First-principles data

According to r2SCAN+U, Al<sub>2</sub>Fe<sub>2</sub>Bi<sub>2</sub>O<sub>9</sub> (Pbam) has a d ln M/d ln V of 0.04 and a bulk modulus of 107 GPa.

According to DFT-r2SCAN, Ti6Rh2Al (C2/m) has a Ti 3d partial density of states at the Fermi level per eV per Ti atom of 1.06, a Rh 4d partial density of states at the Fermi level per eV per Rh atom of 0.40 and an Al 3p partial density of states at the Fermi level per eV per Al atom of 0.31.